Crystal, Case, Method, Remark, Isotropic ¹⁷O HFCC [MHz], Anisotropic ¹⁷O hyperfine coupling constant b (A∥ = a + 2b) [MHz], ¹⁷O quadrupolar coupling constant CQ [MHz], Voronoi spin population of the atom [electrons]
baddeleyite-type hafnium oxide, "sulfur at the oxygen position adjacent to silicon at the hafnium position, charge -1, spin 1/2, on the O site with 4 Hf at a mean 2.20 Å, about C1 symmetry, nucleus: O with 4 Hf at 2.13 to 2.34 Å, 5.01 Å from the atom with the most spin", PBEsol on HSE06 geometries, this charge is never the stable one, -7.23, -1.77, -0.79, 0.019